| formula | space group | case | theory | remark | result |
|---|---|---|---|---|---|
| a-InGaZnO4 (cooling rate 3 K/ps) | - | Ga atom (bonded to 5 O; 3.74 Å from the defect) at interstitial H (charge -1; as H on metal; nearest metals Ga at 1.6 Å, In at 2.1 Å, Zn at 2.6 Å, Zn at 3.2 Å and Zn at 3.3 Å) | HSE06 on r²SCAN geometries | such values missed their lab check; a learned potential made the glass; usually not the lowest form at this charge; includes a lasting rearrangement of the glass | ⁷¹Ga NMR quadrupolar coupling parameter C_Q 23.4 MHz |
| low quartz (SiO2) | - | nearest-neighbor F_O–P_Si pair, charge -1, spin 1/2, about C1 symmetry, nucleus: O with 2 Si at 1.60 to 1.67 Å, 3.69 Å from the atom with the most spin | HSE06 | this charge is never the stable one | p contribution to the site's PAW-sphere spin magnetisation 0.021 electrons |
| dicobalt hexacarbonyl tert-butylacetylene adsorbed on bare W(110) | - | molecular adsorption, coverage 0.67 nm⁻² | r²SCAN+rVV10 | partly dissociated, with a bond stretched by over 18% | adsorption-induced deformation energy of the surface 1.11 eV; molecular deformation energy on adsorption 11.12 eV; E_int between the deformed adsorbate and surface -20.77 eV; nonlocal dispersion component of E_ads -1.67 eV |
| zinc-blende AlAs | F-43m | V on Al's site, neutral, 2 unpaired electrons, 1e20 defects/cm³ | HSE06 (partly with r²SCAN force constants) + T-matrix and Boltzmann transport | the same calculation in r2SCAN missed its lab check; leaves out scattering by the defect's spin or reorientation | avg. phonon-defect scattering rate (ΔM only, f = 0.5 THz) 0.0016 ns⁻¹; avg. phonon-defect scattering rate (ΔM only, f = 1 THz) 0.031 ns⁻¹; avg. phonon-defect scattering rate (ΔM only, f = 1.5 THz) 0.21 ns⁻¹; avg. phonon-defect scattering rate (ΔM only, f = 2 THz) 1.2 ns⁻¹; avg. phonon-defect scattering rate (ΔM only, f = 3 THz) 9.2 ns⁻¹; avg. phonon-defect scattering rate (ΔM only, f = 4 THz) 5.8 ns⁻¹ |
| a-Al2O3 (7.2 OH/nm²) | - | reaction [C6H5N]H* + AlMe2(OiPr) → [C6H5N]AlMe(OiPr)* + CH4 (AlMe2(OiPr) = isopropoxodimethylaluminium) at a full inhibitor layer of aniline (bound by aniline + OH* → C6H6N* + H2O; 4.5 per nm²), less one molecule per cell,, cell footprint 1.11 nm² | r²SCAN+rVV10 | not checked against measurements; one patch of a glass that a learned potential made; the slab has a lower form | saddle-point energy relative to the isolated reactants -0.05 eV; activation barrier from the adsorbed state 0.99 eV; adsorbed-product state energy with respect to the isolated reactants -1.33 eV; reaction energy to the fully separated products, referenced to the separated reactants -1.36 eV |
| bare Mo(110) | - | bis(ethylbenzene)molybdenum adsorbed on a full inhibitor layer of (dimethylamino)trimethylsilane (bound by SiMe3(NMe2) → SiC5H14N* + ½ H2; 2.0 per nm²), 1.54 nm² cell, gas at 10 Pa | transition-state theory on optB88-vdW//r²SCAN+rVV10 | not checked against measurements; a structure isn't fully relaxed; with estimated vibrations | common logarithm of the fraction of sites occupied by the intact molecule at equilibrium at 250 °C, disregarding reactions -6.3 |
| wurtzite AlN | - | V_N, charge -2, spin 1/2, about Cs symmetry, nucleus: Al with 4 N at 1.86 to 1.90 Å, 5.24 Å from the atom with the most spin, mean of 2 alike | HSE06 | the isotropic part lacks core polarization | ²⁷Al Fermi contact coupling A_iso 28.7 MHz; axial part b of the aluminum-27 hyperfine interaction (A∥ = A_iso + 2b) 1.70 MHz |
| L12 Al3Sc | Pm-3m | vacancy of Al | RPBE | not checked against measurements | minimum principal component of the elastic dipole tensor (positive = expansive) -1.2 eV; intermediate eigenvalue of the elastic dipole tensor (positive for lattice expansion) -1.2 eV; highest principal component of the elastic dipole tensor, P_max (positive for expansion of the host) 0.5 eV |
| surface decomposition of SiH2Br2* to SiHBr2* + H* on the Si termination of Mo3Si(110) | - | - | optB88-vdW//rev-vdW-DF2 | not checked against measurements | reaction energy relative to isolated adsorbed species, without coadsorbate interactions 0.05 eV |
| Al(CH2CHCH2)(C2H5)(ads) → Al(C2H5)(ads) + CH2CHCH2(ads) on mixed-terminated (Al/Ni) NiAl(110) | - | - | harmonic transition-state theory on r²SCAN+rVV10//rev-vdW-DF2 | the same calculation in rev-vdW-DF2 missed its lab check on barriers; no saddle was found on the path | log10 k_fwd (s⁻¹) at 200 °C 12.0; log10 k_fwd (s⁻¹) at 300 °C 12.2; log10 k_fwd (s⁻¹) at 400 °C 12.3; base-10 logarithm of the per-site reverse rate constant in s⁻¹ at 300 °C and unit coverages 11.7 |
| bixbyite In2O3 | - | Mo_In, In(C2) site, q = +3, without phonon-carrier scattering, n_def = 1e20 cm⁻³ | PBEsol (partly with r²SCAN force constants) + T-matrix and Boltzmann transport | the same calculation in r2SCAN missed its lab check on dopants that give free carriers; the defect's scattering is probably a little low | 200 K lattice thermal conductivity 15.9 W/m-K; 400 K lattice thermal conductivity 7.85 W/m-K; 600 K lattice thermal conductivity 5.47 W/m-K |
| reaction Ru(cyclo[C(C(CH3)2)CHCHC(CH3)CHCH])* → Ru* + cyclo[C(C(CH3)2)CHCHC(CH3)CHCH]* on Ru(10-11) | - | - | optB88-vdW//rev-vdW-DF2 | the same calculation in rev-vdW-DF2 missed its lab check | Ea from the adsorbed reactant 1.22 eV |
| NH3(a) → NH2(a) + H(a) on IrAl(110)-Al/Ir | - | - | harmonic transition-state theory on RPBE//rev-vdW-DF2 | - | log10 k_fwd (s⁻¹) at 200 °C 3.0; log10 k_fwd (s⁻¹) at 300 °C 4.7; log10 k_fwd (s⁻¹) at 400 °C 5.8; base-10 logarithm of the per-site reverse rate constant in s⁻¹ at 300 °C and unit coverages 3.7; log10 of the reactive sticking coefficient at 300 °C -7.3 |
| reaction Ir(MeCp)(chd)* → Ir(cyclo[C(CH2)CHCHCHCH])(chd)* + H* on Ir(111) precovered with 7.4 O per nm² | - | 1.61 nm² cell, chd: 1,3-cyclohexadiene | RPBE//rev-vdW-DF2 | the barrier may be too high, as the path starts above the reactants' lowest state; any barrier to entering the layer is left out | energy of the activated complex relative to the reactant in the gas phase 1.75 eV |
| TiSi2 | Fddd | Hf on Ti's site, with a the shortest axis and c the longest | PBEsol + defect scattering theory | not checked against measurements | direction-averaged residual resistivity per atomic percent in the dilute limit 0.429 μΩ cm per at.% |
| amorphous In-Ga-Zn oxide (In:Ga:Zn = 1:3:2) | - | O atom (neighbours Ga at 1.94 Å (which has 4 O), Ga at 1.94 Å (4 O), Zn at 2.11 Å (4 O), In at 2.24 Å (5 O); 3.72 Å from the defect) at an O vacancy (charge +2; the missing O was bonded to 2 In, 1 Ga and 1 Zn; nearest metals Ga at 2.1 Å, In at 2.3 Å, Zn at 2.5 Å, In at 2.7 Å and Ga at 3.6 Å) | HSE06 ΔSCF on r²SCAN geometries | not checked against measurements; a learned potential made the glass; includes a lasting rearrangement of the glass; without the cell's charged background, about 0.2 eV higher per unit of positive charge | oxygen 1s core-level binding energy minus its mean value in the film without defects 0.87 eV |